Task: estimate the HSE result for rhombohedral IrRu in R-3m, no. 166.
Answer: calculated VBM–CBM gap 0.0 eV

Task: estimate the HSE result for Cs2BaCd2O4 in C2/m.
Answer: calculated VBM–CBM gap 2.8 eV

Q: What does M06-2X give for trigonal Al6As5Sb in P3m1, no. 156?
A: The calculated VBM–CBM gap is 3.4 eV.

Task: estimate the r²SCAN result for hexagonal CaO in P6_3/mmc, no. 194 (biaxial ε∥ = +1.5%, (0001) plane).
Answer: calculated VBM–CBM gap 3.6 eV
When unstrained CaO (NaCl type, Fm-3m) is measured, the band gap is 7.0 eV (approximate value).

Q: What does HSE give for tetragonal YZr2Ni in P4mm, no. 99?
A: The calculated VBM–CBM gap is 0.0 eV.

Q: What does HSE give for triclinic AlPSSe3 in P1, no. 1?
A: The calculated VBM–CBM gap is 2.5 eV.

Q: What does HSE give for trigonal Mo2CrS2Se4 in P3m1, no. 156 (biaxial ε∥ = -1%, (0001) plane) (remark: not the ground state; doubtful)?
A: The calculated VBM–CBM gap is 0.0 eV.

Q: What does vdW-DF2 give for monoclinic NiAl3 in C2/m, no. 12 (+2% axial strain in the [100] direction) (remark: doubtful: it relaxed to a cell whose proportions differ from the given one's by over 8%)?
A: The calculated VBM–CBM gap is 0.0 eV.
Experimentally, unstrained NiAl3 (Pnma) has a band gap of 0 eV (metallic, no gap).